Calculated properties

crystal	system	functional	remark	result
amorphous InGaZnO_x (In/Ga/Zn molar ratio 2/3/1)	Ga atom (bonded to 5 O; 2.56 Å from the defect) at interstitial H (charge -1; as H on metal; nearest metals Zn at 1.6 Å, Ga at 2.6 Å, Ga at 2.7 Å, Ga at 3.1 Å and Ga at 3.1 Å)	HSE06 on r²SCAN geometries	such values missed their lab check; a learned potential made the glass; usually not the lowest form at this charge	quadrupole coupling C_Q of ⁷¹Ga -18.0 MHz
amorphous InGaZnO_x (In/Ga/Zn molar ratio 2/1/3)	Ga atom (bonded to 5 O; 3.82 Å from the defect) at interstitial H (charge -1; as H on metal; nearest metals In at 1.8 Å, In at 2.5 Å, In at 2.9 Å, In at 3.2 Å and Zn at 3.3 Å)	DFT (r2SCAN)	such values missed their lab check; a learned potential made the glass; usually not the lowest form at this charge	quadrupole coupling C_Q of ⁷¹Ga 20.4 MHz; field-gradient asymmetry η 0.43
amorphous indium-gallium oxide (1:5 In:Ga)	Ga atom (neighbours O at 1.86, 1.87 and 1.89 Å; H at 1.64 Å; nearest metal Ga at 3.22 Å; 1.64 Å from the defect) at an O vacancy holding two H (charge +2; as one H on metal and a hydroxyl; the missing O was bonded to 1 In and 3 Ga; nearest metals Ga at 1.9 Å, Ga at 2.2 Å, Ga at 2.3 Å, In at 2.5 Å and Ga at 3.6 Å)	DFT (r2SCAN)	such values missed their lab check; a learned potential made the glass	quadrupole coupling C_Q of ⁷¹Ga -6.7 MHz; field-gradient asymmetry η 0.86
amorphous InGaZnO_x (In/Ga/Zn molar ratio 1/4/1)	Ga atom (bonded to 4 O; 3.18 Å from the defect) at interstitial H (charge -1; as a hydroxyl; nearest metals Ga at 2.4 Å, Zn at 2.6 Å, In at 2.8 Å, In at 2.9 Å and Ga at 3.2 Å)	HSE06 on r²SCAN geometries	such values missed their lab check; a learned potential made the glass; metals trap two of the electrons, and in HSE06 such forms are almost never as stable as charge +1; the sign means little, as η is near 1	quadrupole coupling C_Q of ⁷¹Ga 12.7 MHz
amorphous InGaZnO_x (In/Ga/Zn molar ratio 1/2/1)	Ga atom (bonded to 5 O; 3.17 Å from the defect) at interstitial H (charge +1; as a hydroxyl; nearest metals Ga at 2.4 Å, Ga at 2.4 Å, Ga at 2.7 Å, Ga at 2.8 Å and Ga at 3.2 Å)	HSE06 on r²SCAN geometries	such values missed their lab check; a learned potential made the glass; includes a lasting rearrangement of the glass	quadrupole coupling C_Q of ⁷¹Ga -15.2 MHz
amorphous InGaZnO4 (cooled at 3 K/ps)	Ga atom (with a share of the trapped electrons; neighbours O at 1.86, 1.90 and 1.97 Å; nearest metal In at 2.72 Å; 3.58 Å from the defect) at interstitial H (charge -1; as a hydroxyl; nearest metals Ga at 2.6 Å, Ga at 2.6 Å, Zn at 3.1 Å, Zn at 3.1 Å and Zn at 3.2 Å)	HSE06 on r²SCAN geometries	such values missed their lab check; a learned potential made the glass; metals trap two of the electrons, and in HSE06 such forms are almost never as stable as charge +1; includes a lasting rearrangement of the glass	quadrupole coupling C_Q of ⁷¹Ga -17.7 MHz; field-gradient asymmetry η 0.44
amorphous InGaZnO_x (In/Ga/Zn molar ratio 2/2/1)	Ga atom (neighbours O at 1.80, 1.81, 1.93 and 1.99 Å; nearest metal Zn at 2.96 Å; 2.63 Å from the defect) at interstitial H (charge +1; as a hydroxyl; nearest metals In at 2.6 Å, Ga at 2.6 Å, In at 2.7 Å, Ga at 2.7 Å and Ga at 3.0 Å)	HSE06 on r²SCAN geometries	such values missed their lab check; a learned potential made the glass	quadrupole coupling C_Q of ⁷¹Ga -41.3 MHz; field-gradient asymmetry η 0.30
amorphous Ga2O3	Ga atom (bonded to 6 O at 1.93 to 2.22 Å), defect-free, quenched sample 3	r²SCAN with semicore states	such values missed their lab check; a learned potential made the glass	quadrupole coupling C_Q of ⁷¹Ga -17.8 MHz
amorphous InGaZnO_x (In/Ga/Zn molar ratio 4/1/1)	Ga atom (bonded to 4 O; 3.93 Å from the defect) at an O vacancy (charge +2; the missing O was bonded to 2 In, 1 Ga and 1 Zn; nearest metals Ga at 2.3 Å, In at 2.3 Å, In at 2.5 Å, Zn at 2.7 Å and In at 3.6 Å)	LAK on r²SCAN geometries	such values missed their lab check; a learned potential made the glass; includes a lasting rearrangement of the glass	quadrupole coupling C_Q of ⁷¹Ga 27.3 MHz
amorphous InGaZnO_x (In/Ga/Zn molar ratio 4/2/3)	Ga atom (bonded to 4 O at 1.80 to 1.94 Å), defect-free, quenched sample 3	HSE06 on r²SCAN geometries	such values missed their lab check; a learned potential made the glass	quadrupole coupling C_Q of ⁷¹Ga -23.8 MHz
amorphous indium-gallium oxide (1:1 In:Ga)	Ga atom (bonded to 4 O; 3.85 Å from the defect) at interstitial H (charge -1; as H on metal; nearest metals Ga at 1.8 Å, In at 2.0 Å, In at 2.7 Å, In at 3.1 Å and In at 3.4 Å)	HSE06 on r²SCAN geometries	such values missed their lab check; a learned potential made the glass; usually not the lowest form at this charge; includes a lasting rearrangement of the glass	quadrupole coupling C_Q of ⁷¹Ga 14.2 MHz
amorphous InGaZnO_x (In/Ga/Zn molar ratio 3/2/1)	Ga atom (bonded to 4 O; 3.39 Å from the defect) at an O vacancy (charge 0; the missing O was bonded to 2 In and 1 Zn; nearest metals In at 1.6 Å, In at 2.3 Å, Ga at 2.8 Å, Zn at 2.9 Å and Ga at 3.4 Å)	HSE06 on r²SCAN geometries	such values missed their lab check; a learned potential made the glass	quadrupole coupling C_Q of ⁷¹Ga 9.3 MHz
amorphous In-Ga-Zn oxide (In:Ga:Zn = 1:3:2)	Ga atom (with a share of the trapped electrons; neighbours O at 1.87, 1.88 and 1.90 Å; nearest metal Ga at 2.57 Å; 1.66 Å from the defect) at an O vacancy (charge 0; the missing O was bonded to 3 Ga; nearest metals Ga at 1.4 Å, Ga at 1.7 Å, Ga at 1.9 Å, Zn at 3.5 Å and Zn at 3.5 Å)	LAK on r²SCAN geometries	such values missed their lab check; a learned potential made the glass	quadrupole coupling C_Q of ⁷¹Ga -14.1 MHz; field-gradient asymmetry η 0.67
amorphous indium-gallium oxide (2:1 In:Ga)	Ga atom (bonded to 6 O; 3.47 Å from the defect) at interstitial H (charge -1; as H on metal; nearest metals In at 1.9 Å, Ga at 2.4 Å, In at 2.6 Å, Ga at 2.9 Å and In at 3.0 Å)	LAK on r²SCAN geometries	such values missed their lab check; a learned potential made the glass; usually not the lowest form at this charge	quadrupole coupling C_Q of ⁷¹Ga 16.8 MHz
amorphous InGaZnO_x (In/Ga/Zn molar ratio 1/3/6)	Ga atom (bonded to 4 O at 1.83 to 1.88 Å), defect-free, quenched sample 1	LAK on r²SCAN geometries	such values missed their lab check; a learned potential made the glass	quadrupole coupling C_Q of ⁷¹Ga 18.6 MHz
amorphous InGaZnO_x (In/Ga/Zn molar ratio 1/1/4)	Ga atom (bonded to 4 O; 3.87 Å from the defect) at an O vacancy holding one H (charge +1; as H on metal; the missing O was bonded to 1 In and 2 Zn; nearest metals Zn at 1.8 Å, In at 2.0 Å, Zn at 3.0 Å, Zn at 3.1 Å and Ga at 3.1 Å)	DFT (r2SCAN)	such values missed their lab check; a learned potential made the glass	quadrupole coupling C_Q of ⁷¹Ga -14.2 MHz; field-gradient asymmetry η 0.78
amorphous InGaZnO_x (In/Ga/Zn molar ratio 5/1/3)	Ga atom (bonded to 4 O at 1.84 to 1.88 Å), defect-free, quenched sample 4	DFT (r2SCAN)	such values missed their lab check; a learned potential made the glass	quadrupole coupling C_Q of ⁷¹Ga 18.5 MHz; field-gradient asymmetry η 0.81
amorphous indium-gallium oxide (1:2 In:Ga)	Ga atom (bonded to 5 O at 1.89 to 2.01 Å), defect-free, quenched sample 2	DFT (r2SCAN)	such values missed their lab check; a learned potential made the glass; the sign means little, as η is near 1	quadrupole coupling C_Q of ⁷¹Ga -14.2 MHz; field-gradient asymmetry η 0.97
amorphous gallium-zinc oxide (1:1 Ga:Zn)	Ga atom (with a share of the trapped electrons; neighbours O at 1.93, 1.94 and 1.95 Å; nearest metal Zn at 2.51 Å; 1.57 Å from the defect) at an O vacancy (charge 0; the missing O was bonded to 2 Ga and 1 Zn; nearest metals Zn at 1.6 Å, Ga at 1.6 Å, Ga at 2.7 Å, Zn at 3.7 Å and Ga at 3.7 Å)	HSE06 on r²SCAN geometries	such values missed their lab check; a learned potential made the glass	quadrupole coupling C_Q of ⁷¹Ga -24.6 MHz; field-gradient asymmetry η 0.27
amorphous gallium-zinc oxide (2:1 Ga:Zn)	Ga atom (bonded to 4 O at 1.79 to 1.89 Å), defect-free, quenched sample 2	DFT (r2SCAN)	such values missed their lab check; a learned potential made the glass	quadrupole coupling C_Q of ⁷¹Ga 16.3 MHz; field-gradient asymmetry η 0.37
amorphous InGaZnO_x (In/Ga/Zn molar ratio 2/1/1)	Ga atom (bonded to 5 O; 3.90 Å from the defect) at an O vacancy (charge 0; the missing O was bonded to 4 In; nearest metals In at 1.7 Å, In at 1.9 Å, In at 2.4 Å, In at 2.7 Å and In at 3.6 Å)	DFT (r2SCAN)	such values missed their lab check; a learned potential made the glass	quadrupole coupling C_Q of ⁷¹Ga 9.3 MHz; field-gradient asymmetry η 0.35
amorphous gallium-zinc oxide (5:1 Ga:Zn)	Ga atom (bonded to 5 O; 3.82 Å from the defect) at an O vacancy holding one H (charge +1; as H on metal; the missing O was bonded to 3 Ga; nearest metals Ga at 1.7 Å, Ga at 1.8 Å, Ga at 2.2 Å, Ga at 3.5 Å and Ga at 3.5 Å)	LAK on r²SCAN geometries	such values missed their lab check; a learned potential made the glass	quadrupole coupling C_Q of ⁷¹Ga 28.3 MHz